Q: What does PBE give for InGa3As2Sb2 (space group Pm, #6) ((001) biaxial strain, ε = -1%)?
A: The energy relative to the unstrained cell is 1.938 meV/atom and the mean in-plane stress, positive in tension is -1.036 GPa.

Task: estimate the r²SCAN result for a 2D slab of ordered InSe0.5S0.5.
Answer: calculated smallest direct gap 2.042 eV

Task: estimate the PBEsol result for Ba3WSe6 (space group Fm-3m).
Answer: volume 31.7 Å³/atom

Q: What does PBEsol give for beta-Si3N4 (uniaxial strain ε = +3% along [0001]) (remark: doubtful)?
A: The energy relative to the unstrained cell is 13.56 meV/atom.

Task: estimate the RPBE result for ZrMoCN (space group R3m, #160).
Answer: density of states within about 0.2 eV of the Fermi level 0.390 states/eV per atom and mean Fermi velocity 4.792 10⁵ m/s

Q: What does PBEsol give for GaAlNSb (space group P3m1, #156)?
A: The density is 5.386 g/cm³, the mean distance to the nearest neighbour is 2.107 Å, the lattice constant a is 3.135 Å, the lattice constant c is 8.420 Å and the mean distance from the Sb site to its 4 nearest neighbours is 3.026 Å.

In experiments on BaSe (phase not stated) at ambient pressure, the smallest direct gap is 3.66 eV (2 K, at X).
Task: estimate the r²SCAN result for BaSe (space group P6_3/mmc, #194) (relaxed at 0.5 GPa from wurtzite).
Answer: calculated smallest direct gap 2.814 eV

Task: estimate the GFN1-xTB (tight binding) result for TiV2WN4 (space group Pmm2, #25) ((001) biaxial strain, ε = +0.8%).
Answer: volume 8.2 Å³/atom